First-principles data

formula & space group & case & functional & remark & result \\
\hline
L12 FePd$_3$ & Pm$\bar{3}$m, #221 & - & DFT-PBE & doubtful & density of states within about 0.2 eV of the Fermi level 0.901 states/eV per atom \\
WCo$_3$ & Pm$\bar{3}$m, #221 & - & DFT-PBEsol & - & net moment 0.14 μB per atom \\
Pt$_5$Rh$_3$ & I4/mmm, #139 & - & DFT (LDA) & - & volume 14.2 Å³ per atom \\
Ti$_4$ZnSnC$_2$ & P$\bar{6}$m2, #187 & - & PET-OMat-S (machine-learned potential) & - & shear modulus (Hill average) 75.87 GPa; Young's modulus (Hill average) 188.6 GPa; elastic constant C11 252.3 GPa; elastic constant C12 78.29 GPa; elastic constant C13 61.12 GPa; elastic constant C33 203.8 GPa \\
rutile NbO2 & P42/mnm & - & PW91 & - & density of states within about 0.2 eV of the Fermi level 0.519 states/eV per atom \\
In2GaSb3 & I-4m2 & - & DFT-PBE & - & lowest optical phonon at the zone centre (negative if imaginary) 37.58 cm⁻¹ \\
MnFe2Pt9 & P4/mmm & - & DFT-PBE & - & net moment 1.08 μB per atom \\
Li$_3$BiTe$_3$ & R3c, #161 & - & LAK & - & hole mass (harmonic mean over directions) 0.709 m_e \\
Ti$_3$Co$_3$Ge$_2$Si & P$\bar{6}$, #174 & - & DFT-PBEsol & - & lattice constant a 6.033 Å; lattice constant c 3.726 Å; density 6.982 g/cm³; mean distance to the nearest neighbour 2.397 Å \\
ordered Hf$_{0.5}$Ti$_{0.5}$N & P4/mmm, #123 & ε_[110] = +0.8%, uniaxial & DFT (r2SCAN) & - & volume 10.7 Å³ per atom \\
ordered W$_{0.75}$Mo$_{0.25}$S$_2$ & Pmm2, #25 & - & PET-OMat-S+D3(BJ) (machine-learned potential) & - & volume 17.6 Å³ per atom \\
KCuNbN$_2$ & P$\bar{4}$m2, #115 & in the unit cell of KCuVN$_2$ & DFT-PBE & - & density of states within about 0.2 eV of the Fermi level 0.476 states/eV per atom \\